| formula | system | functional | remark | result |
|---|---|---|---|---|
| reaction Ru(EtCp)(dmpd)* → Ru(CH3C(CH2)CHC(CH2)CH2)(EtCp)* + H* on Ru(10-15) precovered with 5.9 NH per nm² | 1.69 nm² cell, dmpd: 2,4-dimethylpentadienyl | rev-vdW-DF2 | this method missed its lab check on clean surfaces' barriers; the layer rearranges into a higher form than its reference, and a lower one may exist; the barrier may be far too high, as the path may not begin at the reactant's lowest pose; the search may have missed a lower arrangement of the layer | Ea from the adsorbed reactant 1.35 eV |
| surface reaction CH3CH(CH3)OH(ads) → CH3C(CH3)OH(ads) + H(ads) on Rh(111) precovered with 1.9 ethylcyclopentadienyl groups per nm² | 1.57 nm² cell | rev-vdW-DF2 | this method missed its lab check on clean surfaces' barriers | Ea from the adsorbed reactant 0.80 eV |
| reaction cyclo[C(CH3)CH2CH2CHCH]* → MeCpH* + H* on Ir(100) | MeCpH: 1-methylcyclopentadiene | RPBE//rev-vdW-DF2 | - | Ea from the adsorbed reactant 0.19 eV |
| reaction Al(acac)Cl2* → AlCl2* + acac* on Al/Cu-terminated θ-CuAl2(101) | acac: acetylacetonate | r2SCAN+rVV10//rev-vdW-DF2 | the same calculation in rev-vdW-DF2 missed its lab check; DFT didn't follow the whole path; the top lies below the separated reactants or products | Ea from the adsorbed reactant 0.33 eV; energy of the activated complex relative to the reactant in the gas phase -0.89 eV |